RuSi in #221, under a constant hydrostatic tension of 2 GPa, in tension along [100], other stresses relaxed, stress and strain counted from the hydrostatic state; DFT (r2SCAN); interatomic distance for the most elongated Ru–Ru neighbor pair under 0% tensile strain 2.920 Å; interatomic distance for the most elongated Ru–Ru neighbor pair under 1% tensile strain 2.950 Å; interatomic distance for the most elongated Ru–Ru neighbor pair under 2.5% tensile strain 2.993 Å; interatomic distance for the most elongated Ru–Ru neighbor pair under 5% tensile strain 3.066 Å; interatomic distance for the most elongated Ru–Ru neighbor pair under 7.5% tensile strain 3.139 Å